Computed values

r2SCAN+rVV10//rev-vdW-DF2 predicts that the reaction Ti(N(CH3)2)2(C2H5)Cl* + H* → Ti(N(CH3)2)2Cl* + C2H6* on Al-terminated γ-TiAl(110) (remark: this method puts whole depositions too far uphill; the slab's lower magnetic state isn't used) has a reaction energy (each species adsorbed separately) of -0.13 eV. HSE06-D3(BJ)//r2SCAN+rVV10 gives the reaction O-[C3H9Si]* + MoOF4 → O-MoOF3* + [C3H9Si]F at a full inhibitor layer of (dimethylamino)trimethylsilane (bound by SiMe3(NMe2) + H* → SiC3H9* + C2H7N; 2.7 per nm²), less one molecule per cell, on amorphous Al2O3 with 7.2 OH per nm² (1.11 nm² cell) (remark: not checked against measurements; one patch of a glass that a learned potential made; the slab has a lower form) a reaction energy (from the separated reactants to the adsorbed products) of -1.80 eV and a reaction energy (from the separated reactants to the separated products) of -0.99 eV. HSE06-D3(BJ)//r2SCAN+rVV10 gives the reaction SiH2* → Si* + H2(g) (elimination from an adsorbed fragment; the group's H leaves with one of its own H atoms) bridging neighbouring atoms of two dimers in one row (Ge and Ge) on otherwise clean Si(001)-2×1, with its top layer of Ge (2.36 nm² cell) (remark: not checked against measurements; the reference surface relaxed to a lower form) a reaction energy (to the separated products) of 1.10 eV, a reaction energy (to the adsorbed products, before desorption) of 1.07 eV and a desorption energy of the gaseous product of 0.03 eV. RPBE//rev-vdW-DF2 gives the reaction TaCp(CO)4* → Ta(CO)4* + (Cp)* on Al-terminated Al3Ta(110) (remark: this method puts whole depositions too far uphill) a reaction energy (each species adsorbed separately) of -1.45 eV. r2SCAN+rVV10 predicts that the reaction CHO2* + H2O → HCOOH + OH* at a full inhibitor layer of HCOOH (bound by HCOOH → CHO2* + ½ H2; 7.6 per nm²) on bare ruthenium(0001) (surface cell area 1.57 nm²) (remark: this method missed its lab check on layers' densities and losses; other bonds change too) has a reaction energy (from the separated reactants to the adsorbed products) of -0.41 eV, a reaction energy (from the separated reactants to the separated products) of 0.88 eV and a desorption energy of the gaseous product of 1.29 eV. ωB97M-V//r2SCAN+rVV10 predicts that the etch step HF(g) → F (on 1 Ti) + H (on 1 O) (HF splitting its H-F bond, starting over Ti and O) on bare r-TiO2(110) (r = rutile) (1.15 nm² supercell) (remark: not checked against measurements; sensitive to the slab's thickness) has a reaction energy (from the separated reactants to the product) of -1.75 eV. optB88-vdW//rev-vdW-DF2 gives CO(ads) → C(ads) + O(ads) over Al-terminated Al3Ti (110) (remark: not checked against measurements) a reaction energy (each species adsorbed separately) of -1.39 eV. r2SCAN+rVV10 gives the etch step (*N)2SiF2 + HF(g) + iPrOH(g) → (*N)SiF3 + *NH + CH3(CH(CH3)(OH))(g) (HF breaking the Si-N back bond, with iPrOH as the proton's relay; once the site has reacted with 1 HF; the site also has a dative bond to *NH2) on (0001) surface of β-Si3N4 terminated by NH2 (6.0 nm⁻²) and NH (6.0 nm⁻²) (cell area 1.50 nm²) (remark: not checked against measurements; other bonds change too) a reaction energy (from the separated reactants to the separated products, at the best site found) of -1.47 eV. optB88-vdW//rev-vdW-DF2 gives CH3NCH* dissociation to CH3N* and CH* on the silicon-terminated (021) surface of C49-phase TiSi2 (a < c < b setting) (remark: not checked against measurements) a reaction energy (each species adsorbed separately) of -1.07 eV. optB88-vdW//rev-vdW-DF2 gives the elementary step BH2* + * → BH* + H* on Ni(111) (remark: not checked against measurements) a reaction energy (each species adsorbed separately) of -0.21 eV. RPBE//rev-vdW-DF2 gives the elementary step BOH* + * → OH* + B* on W(110) (remark: not checked against measurements) a reaction energy (each species adsorbed separately) of 0.38 eV. optB88-vdW//rev-vdW-DF2 predicts that the reaction COH* → OH* + C* on Si/Ti-terminated Ti5Si3(0001) (remark: not checked against measurements; the program warned about an electronic state) has a reaction energy (each species adsorbed separately) of -2.42 eV. optB88-vdW//r2SCAN+rVV10 gives the reaction HfCl4 → HfCl3* + Cl* on bare rhodium(111) (surface cell area 0.99 nm²) (remark: not checked against measurements; its electronic state is in doubt; r2SCAN+rVV10's magnetism here may be an artefact) a reaction energy (from the separated reactants to the adsorbed products) of -1.99 eV. HSE06-D3(BJ)//r2SCAN+rVV10 gives the reaction Cl* + H* → HCl(g) (recombinative desorption) at neighbouring atoms of two dimers in one row (Si-Cl and Si-H) on otherwise clean Si(001)-2×1 in which the first atom's dimer partner is one Sn atom (2.36 nm² supercell) (remark: not checked against measurements) a reaction energy (to the separated products) of 2.63 eV. rev-vdW-DF2 gives the reaction Mo((CH3)3CN)(N(CH3)2)2* → Mo(N(CH3)2)2* + (CH3)3CN* on Si-terminated Mo3Si(110) (remark: this method puts whole depositions too far uphill) a reaction energy (each species adsorbed separately) of -0.66 eV. r2SCAN on r2SCAN+rVV10 geometries gives the reaction Si-O + NH3 → Si-NH2 + H-O of one molecule with one Si-O bond in PSG with a 1:8 P:Si atomic ratio (modeled as Si32P4O74) (average of 3 typical bonds) (remark: the same calculation in r2SCAN+rVV10 missed its lab check on reaction energies; the glass is a bond-switching model; at some sites the attacked bond doesn't fully break) a reaction energy (from the free gas and the empty glass, negative if favourable) of 1.07 eV. rev-vdW-DF2 predicts that the SiFCH3_ads → CH3_ads + SiF_ads step on the Ru/Si-terminated surface of CsCl-type RuSi(110) (remark: not checked against measurements) has a reaction energy (each species adsorbed separately) of 0.77 eV. r2SCAN+rVV10 gives the reaction [C2H5O]* + Hf(NMe2)4 → NMe2* + [C2H5O]Hf(NMe2)3 (Hf(NMe2)4 = tetrakis(dimethylamido)hafnium) at a full inhibitor layer of ethanol (bound by EtOH + OH* → C2H5O* + H2O; 4.5 per nm²), less one molecule per cell, on hydroxylated m-ZrO2(-111), bridging OH coverage 4.5 nm⁻² (surface cell area 1.33 nm²) (remark: not checked against measurements) a reaction energy (from the separated reactants to the separated products) of 2.01 eV. optB88-vdW//rev-vdW-DF2 gives the reaction Al(CH3)* + H* → Al* + CH4* on Al-terminated θ-CuAl2(001) (remark: this method puts whole depositions too far uphill) a reaction energy (each species adsorbed separately) of -0.36 eV. HSE06-D3(BJ)//r2SCAN+rVV10 predicts that the reaction O-H* + (O)2InMe* → (O)3In* + CH4 (later ligand exchange; following O-H* + InMe3 → O-InMe2* + CH4 and then O-H* + O-InMe2* → (O)2InMe* + CH4; the grafted In is bonded to two O of the surface) on amorphous SiO2 surface bearing 4.1 OH groups per nm² (1.45 nm² supercell) (remark: not checked against measurements; may be largely strain; one patch of a glass that a learned potential made) has a reaction energy (to the separated products) of 0.58 eV. RPBE//rev-vdW-DF2 predicts that F atom transfer from adsorbed SiCl2F2 to the Si-terminated Mo5Si3(110) surface, leaving SiCl2F* (remark: not checked against measurements) has a reaction energy (each species adsorbed separately) of -0.12 eV. RPBE//rev-vdW-DF2 gives CoH* + * → Co* + H* on Co(0001), with * a surface site (remark: this method puts whole depositions too far uphill) a reaction energy (each species adsorbed separately) of -0.32 eV. rev-vdW-DF2 predicts that the reaction Mo((CH3)3CN)2(N(CH3)2)2(NH2)* → Mo((CH3)3CN)2(N(CH3)2)2(NH)* + H* on Mo/N-terminated β-Mo2N(001) (remark: this method puts whole depositions too far uphill) has a reaction energy (each species adsorbed separately) of -0.01 eV. rev-vdW-DF2 gives H atom transfer from adsorbed NH2 to the Al-terminated RuAl(100) surface, leaving NH* (remark: not checked against measurements) a reaction energy (each species adsorbed separately) of 0.66 eV. rev-vdW-DF2 on r2SCAN+rVV10 geometries gives the reaction Si-F + NH3 → Si-NH2 + HF of one molecule with one Si-F bond in amorphous silicon oxyfluoride (SiOF) whose F atomic fraction is 7% (represented by Si36F8O68) (average of 3 typical bonds) (remark: the same calculation in r2SCAN+rVV10 missed its lab check on reaction energies; the glass is a bond-switching model) a reaction energy (from the free gas and the empty glass, with the by-product removed to the gas, negative if favourable) of 0.70 eV. PBE0-D3(BJ) on r2SCAN+rVV10 geometries predicts that the reaction Al-O + HF → Al-F + H-O of one molecule with one Al-O bond in amorphous phase of Al2SiO5 (for one representative 1.8 Å Al–O bond, attacked Al coordinated by 4 O, leaving O by 3 Al, at 123° and 127° to the breaking bond) (remark: the same calculation in r2SCAN+rVV10 missed its lab check on reaction energies; a learned potential made the glass; other bonds change too; the search is unsure in glasses with a metal; the molecule falls apart with no barrier; the attacked bond doesn't fully break) has a reaction energy (from the free gas and the empty glass, negative if favourable) of 0.21 eV. optB88-vdW//rev-vdW-DF2 gives the elementary step CH2CCHCCH2* + * → CH2CCHCCH* + H* on Mo(111) (remark: not checked against measurements) a reaction energy (each species adsorbed separately) of -0.21 eV. HSE06-D3(BJ)//r2SCAN+rVV10 gives the reaction Be (adatom) + Al (top layer) → Be (top layer) + Al (adatom) (an adatom's exchange into the top layer) on AlN(11-20) clean surface (1.07 nm² supercell) (remark: not checked against measurements) a reaction energy of -0.50 eV. optB88-vdW//rev-vdW-DF2 gives the reaction Co(iPr-dad)2* → Co(iPr-dad)* + iPr-dad* on Al/Co-terminated CoAl(110) (iPr-dad: 1,4-diisopropyl-1,4-diazabutadiene) (remark: this method puts whole depositions too far uphill) a reaction energy (each species adsorbed separately) of -2.17 eV. r2SCAN on r2SCAN+rVV10 geometries predicts that the reaction Si-C + H2 → Si-H + H-C of one molecule with one Si-C bond in bridged organosilica glass (SiCOH) with 25% CH2 and 75% O bridges (simulated as Si32C16O48H32) (average of 3 typical bonds) (remark: the same calculation in r2SCAN+rVV10 missed its lab check on reaction energies; the glass is a bond-switching model) has a reaction energy (from the free gas and the empty glass, negative if favourable) of 0.62 eV. RPBE//rev-vdW-DF2 gives CH3CHC* dissociation to CH2CHC* + H* over ε-TaN(10-11) with N termination (remark: not checked against measurements) a reaction energy (each species adsorbed separately) of -0.36 eV. rev-vdW-DF2//r2SCAN+rVV10 gives the etch step *AgBr + *Br → AgBr2(g) (the Ag is an adatom, and takes Br from the terrace) on Ag(111) with 0.9×10¹⁴ cm⁻² Br adsorbed on the terrace (1.15 nm² supercell) (remark: not checked against measurements; its electronic state is in doubt; the open-shell product is less sure) a reaction energy (to the separated products) of 3.07 eV, a desorption energy of the gaseous product of 3.07 eV and a desorption energy of the gaseous product (from its lowest adsorbed form found) of 3.20 eV.